We ran r2SCAN+rVV10 on the Sr2IrAl (0001) surface (R3m) and found that its E_surf is 0.4 J m-2.

When the (130) surface of Cs2TeSeS (Cc) is calculated with r2SCAN+rVV10, the E_surf is 0.3 J m-2.

When the PrZn3P3 (10-10) surface (P63/mmc) is calculated with DFT (r2SCAN), the E_surf is 0.7 J m-2.

We ran r2SCAN+rVV10 on the HgIn6Te4 (001) surface (P-1) and found that its E_surf is 0.4 J m-2.

When the lithium calcium phosphate (11-21) surface (P31c) is calculated with DFT (r2SCAN) (remark: perhaps lowered by a distortion), the E_surf is 1.0 J m-2.

When the ScHfAu4 (11-1) surface (C2/m) is calculated with DFT-PBEsol, the E_surf is 1.8 J m-2.

When the nitrogen trifluoride (111) surface (P213) is calculated with r2SCAN+rVV10, the E_surf is 0.1 J m-2.

We ran r2SCAN+rVV10 on the K5InSe4 (021) surface (Pbca) and found that its E_surf is 0.3 J m-2.

We ran DFT (r2SCAN) on the Zr8Re (11-3) surface (C2/m) and found that its E_surf is 1.7 J m-2.

We ran DFT (r2SCAN) on the TiPdSn (10-12) surface (P63mc) (remark: may be polar) and found that its E_surf is 1.8 J m-2.

We ran r2SCAN+rVV10 on the AgGe2SbTe4 (0001) surface (R3m) and found that its E_surf is 0.5 J m-2.

We ran DFT (r2SCAN) on the Ba5Pd6 (010) surface (Cmmm) and found that its E_surf is 0.3 J m-2.